## Y3ScPt4Ag4 (Cm)
r2SCAN results
average distance between Y and its 11 nearest neighbours: 3.081 Å
average distance between Sc and its 11 nearest neighbours: 3.052 Å